Calculated properties

initially bare diamond(100), with symmetric dimers (2×1), then modified (added F: 7.9 per nm²), recoil ejection of F from the surface, F knocked outward at 0° to the surface normal, no atom higher, 1 F-C bond to the substrate, 1.01 nm² supercell at 0 K
functional: r²SCAN
F–C bond length to the surface before the recoil: 1.37 Å
net atomic charge from Bader analysis of the F atom about to be kicked: -0.65 e